DFT results

CO2(ads) → CO(ads) + O(ads) on the Ru(0001) surface by rev-vdW-DF2 => O-C distance in the transition state (breaking bond) 1.69 Å, magnitude of the transition state's imaginary frequency (rigid slab) 429 cm-1, net Bader charge on the adsorbate in the transition state -0.86 e, zero-point correction to the forward barrier -0.04 eV